Simulation summary

Within r2SCAN+rVV10 with HSE06 band edges, a C substitutional on Cd (C_Cd) in Mg3CdTe4 in P-43m, No. 215 (an ordered alloy) (remark: such peaks were too low in GaN) is found to have an emission peak if radiative (electron capture at charge +1) of 1.48 eV. A P substitutional on O (P_O) in β-gallium oxide (on the 4i site with 3 Ga neighbours at a mean 1.87 Å) was studied in r²SCAN, where its unpaired electrons (charge +7) equals 0.0. Within HSE06, a Si substitutional on B (Si_B) in zinc blende boron nitride (charge 0, spin 1/2, about C3v symmetry, nucleus: B with 4 N at 1.55 to 1.57 Å, 2.58 Å from the atom with the most spin, mean of 3 alike) (remark: this charge is never the stable one; the cell is far too small for this state; in a test radical the isotropic part was over 25% off the all-electron value) is found to have an isotropic ¹¹B hyperfine coupling a of -0.31 MHz and an axial ¹¹B hyperfine coupling b (A∥ = a + 2b) of 0.69 MHz. Within PBEsol ΔSCF on r2SCAN+rVV10 geometries, a C atom (in C8H19HfN2O2; bonded to 2 O and C) of the adsorbed product of the step O-Hf(NEtMe)3* + AcOH → O-Hf(NEtMe)2(OAc)* + HNEtMe (earlier: Hf(NEtMe)4 binds at O-H and loses NEtMe as HNEtMe) on α-cristobalite SiO2(101) with 4.9 single silanols per nm² (coverage 0.61 per nm²) (remark: not checked against measurements; the product may have lower forms; less sure, as electrons probably drifted into a level that the hole pulls down) is found to have a core-level C 1s binding-energy shift (relative to C bonded to 2 O and C in gaseous AcOH) of -1.39 eV. An In atom (neighbours O at 2.04, 2.06, 2.16, 2.33, 2.33 and 2.37 Å; nearest metal Ga at 3.16 Å) in amorphous In-Ga-Zn-O (In:Ga:Zn = 1:2:1) (defect-free, quenched sample 8) was studied in r²SCAN (remark: not checked against measurements; a learned potential made the glass), where its initial-state In 1s binding-energy shift (relative to its element's mean in the defect-free film) equals 0.09 eV. (Y, P):HfO2, antipolar orthorhombic Pbca, Y/(all cations) = 9.38%, P/(all cations) = 9.38% (stress-free, one quasi-random Hf26Y3P3O64 cell) was studied in r2SCAN+rVV10, where its effective coordination number of Y equals 6.6, its mean bond length of Y equals 2.287 Å, its effective coordination number of Hf equals 6.4, its mean bond length of Hf equals 2.118 Å, its effective coordination number of P equals 4.0 and its mean bond length of P equals 1.555 Å. An O atom (of a hydroxyl; neighbours Ga at 1.83 Å (which has 4 O), Ga at 2.04 Å (5 O); H at 0.968 Å; 0.97 Å from the defect) at an O vacancy holding two H (charge +2; as one H on metal and a hydroxyl; the missing O was bonded to 2 Ga and 1 Zn; nearest metals Ga at 1.7 Å, Ga at 1.9 Å, Zn at 2.3 Å, Zn at 2.7 Å and Ga at 3.4 Å) in amorphous Ga-Zn oxide (Ga:Zn = 1:1) was studied in HSE06 ΔSCF on r2SCAN geometries (remark: a learned potential made the glass; without the cell's charged background, about 0.2 eV higher per unit of positive charge), where its core-level O 1s binding-energy shift (relative to its element's mean in the defect-free film) equals 1.98 eV. A C atom (bonded to 2 H, O and C) of intact adsorbed EtOH on bare Si0.5Ge0.5(100), with buckled dimers (p(2×2)) (coverage 0.82 per nm²) was studied in r2SCAN on r2SCAN+rVV10 geometries (remark: one random arrangement of the alloy), where its Bader charge of C (ground state) equals 0.42 e. A C atom (bonded to 2 F and 2 C; C-F 1.31 to 1.42 Å, C-C 1.57 Å) of intact adsorbed octafluorocyclobutane on pristine (0001) facet of β-phase Si3N4 (coverage 0.67 per nm²) was studied in r2SCAN on r2SCAN+rVV10 geometries (remark: the surface is metastable, as it has a lower form; at best metastable, as a reacted form is lower), where its Bader charge of C (ground state) equals 1.20 e. Within r²SCAN, an O atom (bonded to 2 In and 2 Zn; 2.65 Å from the defect) at two interstitial H from a split H2 (charge 0; as one H on metal and a hydroxyl; the metals nearest to either H are In at 1.8 Å, Zn at 2.3 Å, Zn at 2.4 Å, In at 2.8 Å and In at 2.8 Å) in amorphous In-Zn oxide (In:Zn = 5:1) (remark: such values missed their lab check; a learned potential made the glass) is found to have a quadrupole coupling C_Q of ¹⁷O of -1.77 MHz and a field-gradient asymmetry η of 0.47. An O atom (of a hydroxyl; neighbours Ga at 1.97 Å (which has 4 O), Ga at 1.97 Å (5 O); H at 0.983 Å; 0.98 Å from the defect) at interstitial H (charge +1; as a hydroxyl; nearest metals Ga at 2.4 Å, Ga at 2.4 Å, Ga at 2.7 Å, In at 3.1 Å and Ga at 3.1 Å) in amorphous In-Ga-Zn-O (In:Ga:Zn = 1:4:1) was studied in LAK ΔSCF on r2SCAN geometries (remark: a learned potential made the glass; without the cell's charged background, about 0.2 eV higher per unit of positive charge), where its core-level O 1s binding-energy shift (relative to its element's mean in the defect-free film) equals 1.65 eV. a free-standing (110) film of 6 cation layers cut from tetragonal (P42/nmc) Hf0.5Zr0.5O2 (indexed on a 3.6 × 3.6 × 5.2 Å cell, Hf and Zr in alternate planes, with 4 H2O taken up on each face per 26 Å² cell) was studied in r2SCAN on r2SCAN+rVV10 geometries (remark: the same calculation in r2SCAN+rVV10 missed its lab check; the bare film is only metastable), where its energy change from the bare film (per H2O taken up, negative if favorable) equals -1.224 eV. An N atom (bonded to 3 C and Al) of intact adsorbed AlH3(NMe3) on H_fcc/Ru(0001) at θ_H = 1 (coverage 0.99 per nm²) was studied in r2SCAN ΔSCF on r2SCAN+rVV10 geometries (remark: its lab check passed, but had no case like this; the hole is probably overscreened in this small cell), where its core-level N 1s binding energy (from the Fermi level, calibrated to one measured line) equals 401.17 eV. Within harmonic transition-state theory on optB88-vdW//rev-vdW-DF2, the formation of Ru(CH3CH(CH2)CH3)F4* and Al(CH3CH(CH2)CH3)2F* from RuF4* and Al(CH3CH(CH2)CH3)3F* on the Al/Ru-terminated RuAl(110) slab (remark: the same calculation in rev-vdW-DF2 missed its lab check on barriers; the barrier may be too low, as DFT didn't follow the whole path) is found to have a log10 of the forward rate constant in s⁻¹ (200 °C, per site at unit coverages) of 3.2, a log10 of the forward rate constant in s⁻¹ (300 °C, per site at unit coverages) of 5.0, a log10 of the forward rate constant in s⁻¹ (400 °C, per site at unit coverages) of 6.3 and a log10 of the backward rate constant in s⁻¹ (300 °C, per site at unit coverages) of 0.7. Within r2SCAN + T-matrix and Boltzmann transport, Se on O's site in α-Al2O3 in R-3c (charge +4, Se relaxed off the site, like an interstitial beside a vacancy, no free-carrier scattering, 1e20 defects/cm³, 300 K, relaxation-time approximation) (remark: this method missed its lab check on dopants that give free carriers; the defect's scattering is probably a little low) is found to have a phonon frequency (below which 50% of the heat is carried) of 3.4 THz and a phonon mean free path (below which 50% of the heat is carried) of 57 nm. Within r²SCAN, AlP (F-43m) at a substitutional Be doping level of 3.8×10²⁰ cm⁻³ (Al-site dopant fraction x = 1.56%) (periodic array of neutral dopants, at the undoped r2SCAN lattice, site symmetry -43m) (remark: not checked against measurements) is found to have a mean nearest-neighbor distance of Be of 2.239 Å, a displacement of Be from the lattice site of 0.00 Å and a mean nearest-neighbor distance of the replaced atom in the undoped host of 2.372 Å. Within PBEsol, platinum dialuminide in Fm-3m, No. 225 (fluorite-type structure, in shear on (111) along [11-2], other stresses relaxed) (remark: not checked against measurements; in r2SCAN an instability sets in before the peak) is found to have an engineering shear strain at the peak stress of 29.3 %. The band of the antisymmetric deformation of SiH3 bonded to Si (2 modes per cell) at the reacting site after the step Si2H6(g) → Si2H5* + H* (at two neighbouring top atoms (bare Si and bare Si)) on otherwise H-covered Si(111) (1.2 nm² cell) was studied in rev-vdW-DF2 (remark: the product may have lower forms), where its harmonic wavenumber (intensity-weighted mean) equals 912 cm-1. Within r2SCAN-D4/SMD//B3LYP-D4, the aqueous cleavage of the Si-H bond of SiH(NH2)2-H (a cluster model of hydrogen-rich nitride or polysilazane) by F⁻ (3 further explicit waters, etchant at 1 mol/L, associative path) (remark: this method missed its lab check) is found to have a Gibbs energy of the third intermediate relative to the separated reactants (with the bond broken and a new group on the center, 25 °C) of 14.4 kJ/mol, a Gibbs energy of the fourth transition state relative to the separated reactants (Si-N breaks and H transfer, 25 °C) of 15.3 kJ/mol and a Gibbs energy of the product complex relative to the separated reactants (25 °C) of -60.7 kJ/mol. Within r²SCAN, a Pd substitutional on Al (Pd_Al) in aluminum nitride (charge -3, atom: Al with 4 N at 1.84 to 1.98 Å and 1 Pd at 2.58 Å, 2.6 Å from the defect) is found to have a Bader charge of Al (ground state) of 2.39 e and a change in the Bader charge of Al (from the perfect crystal) of -0.01 e. the reaction Al(C2H5)2(Cp)* → Al(C2H5)(Cp)* + C2H5* on Al-terminated Ni2Al3(10-11) was studied in optB88-vdW//rev-vdW-DF2 (remark: this method puts whole depositions too far uphill; an adsorbate's ring lies on the surface, and has nearly left its metal), where its reaction energy (each species adsorbed separately) equals -0.51 eV. Within PBEsol, zirconium disilicide in Cmcm, No. 63 (C49 structure, axes c < a < b, in shear on (100) along [001], other stresses relaxed) (remark: past the first instability in r2SCAN) is found to have a true shear stress (at 14% shear strain) of 15.8 GPa, a true shear stress (at 17.5% shear strain) of 17.9 GPa, a true shear stress (at 21% shear strain) of 19.1 GPa, a true shear stress (at 24.5% shear strain) of 19.5 GPa and a true shear stress (at 28% shear strain) of 19.0 GPa. Within TASK on r2SCAN geometries, Sn-substituted BAs (F-43m, B-site dopant fraction 6.25%, dopant concentration 2.3×10²¹ cm⁻³) (periodic array of neutral dopants, at the undoped r2SCAN lattice, no spin-orbit coupling) (remark: not checked against measurements) is found to have a band velocity relative to the undoped band's (corrected for the array's band folding, at the Fermi surface) of 0.99, a spectral weight kept by the unfolded band (at the Fermi surface) of 83 %, a share of the band on Sn (at the Fermi surface) of 9.8 % and a share of the band on the replaced atom before doping (at the Fermi surface) of 2.8 %. Co at an interstitial site (Co_i) in tetragonal rutile tin dioxide (in the lowest form on its migration path) was studied in HSE06 (remark: not checked against measurements), where its relaxation volume (charge +3, Fermi level at the valence band top) equals 6.6 Å³ and its relaxation volume (charge +3, Fermi level at the conduction band bottom) equals 33.1 Å³. the Si(OH)3-CF3 cluster (modelling a low-k film, as deposited or after a plasma) undergoing Si-C bond cleavage by HF2⁻ in water (3 further explicit waters, etchant at 1 mol/L, associative path) was studied in LC-ωPBE-D3(BJ)/SMD//B3LYP-D4 (remark: this method missed its lab check), where its Gibbs energy barrier at 25 °C (largest rise from the reactants or any minimum reached first) equals 75.5 kJ/mol and its log10 of the Eyring rate per bond in s⁻¹ (25 °C, 1 mol/L of etchant) equals -0.4. Within HSE06, Ca on Hf's site next to Zr on Hf's site in monoclinic HfO2 in P21/c (charge -1, spin 1/2, about C1 symmetry, nucleus: Ca with 7 O at 2.20 to 2.39 Å, part of the defect, 2.36 Å from the atom with the most spin) (remark: this charge is never the stable one; the isotropic part lacks core polarization) is found to have a principal ⁴³Ca hyperfine value (smallest in size) of -6.88 MHz, a principal ⁴³Ca hyperfine value (middle in size) of -6.89 MHz and a principal ⁴³Ca hyperfine value (largest in size) of -14.2 MHz. Pca2₁ HfO2 with 12.5% Ti on the cation sites ((111) film at 0% biaxial strain, one quasi-random Hf28Ti4O64 cell, uniform polarization reversal with oxygen crossing the cation planes, through Pbcm) was studied in r2SCAN+rVV10, where its mean travel of the anions relative to the cations equals 0.694 Å and its effective charge of an anion over its travel equals -2.04 e. the reaction acac* → CH3C(CH)O* + CH3CO* on Al/Cu-terminated η2-CuAl(001) (axes b < c < a) (acac: acetylacetonate) was studied in RPBE//rev-vdW-DF2, where its activation barrier from the adsorbed reactant equals 0.72 eV. An In atom (bonded to 5 O; to 6 O without the defect; 3.42 Å from the defect) at an O vacancy (charge 0; the missing O was bonded to 1 In and 2 Ga; nearest metals In at 1.4 Å, Ga at 1.5 Å, Ga at 2.5 Å, In at 3.4 Å and Ga at 3.6 Å) in amorphous indium-gallium oxide (1:5 In:Ga) was studied in r²SCAN (remark: not checked against measurements; a learned potential made the glass; with the core hole its sign may differ), where its initial-state In 1s binding-energy shift (relative to its element's mean in the defect-free film) equals 0.03 eV and its initial-state In 1s binding-energy shift (relative to the same atom without the defect) equals -0.15 eV. Within r2SCAN on HSE06 geometries, the Zn–Zn complex (Zn_Ga–Zn_Ga) in gallium nitride (charge -1, spin 1/2, about Cs symmetry, nucleus: N with 3 Ga at 1.92 to 1.93 Å and 1 Zn at 2.02 Å, 3.21 Å from the atom with the most spin, mean of 2 alike) (remark: in a test radical the isotropic part was over 25% off the all-electron value) is found to have an isotropic ¹⁴N hyperfine coupling a of 10.8 MHz and an axial ¹⁴N hyperfine coupling b (A∥ = a + 2b) of 5.49 MHz. Within HSE06 (partly with r2SCAN force constants) + T-matrix and Boltzmann transport, a Br substitutional on O (Br_O) in zinc oxide (charge +1, no free-carrier scattering, 1e20 defects/cm³, averaged over directions) (remark: the same calculation in r2SCAN missed its lab check on dopants that give free carriers; the defect's scattering is probably a little low) is found to have a lattice thermal conductivity at 200 K of 49.5 W/(m K), a lattice thermal conductivity at 400 K of 25.2 W/(m K) and a lattice thermal conductivity at 600 K of 16.7 W/(m K). interstitial Cl in amorphous Ga-Zn oxide (Ga:Zn = 1:5) (at a site where it rests at charge -1 as a chloride ion, with Cl bonded to Zn at 2.38 Å, Zn at 2.41 Å, Zn at 2.67 Å, Fermi level at the conduction band minimum, against ½Cl2) was studied in HISS (remark: a learned potential made the glass; not checked against measurements; one site in one model; includes a lasting rearrangement of the glass), where its formation energy (charge -1) equals -2.46 eV.